Task: estimate the BEEF-vdW on rescaled rev-vdW-DF2 geometries result for the atomic Si adsorbate on the Nb(110) slab (1.6 Si atoms/nm², most stable site) (remark: the same calculation in rev-vdW-DF2 missed its lab check on pure metals).
Answer: adsorption energy of Si w.r.t. the bulk Si chemical potential, negative if exothermic -0.41 eV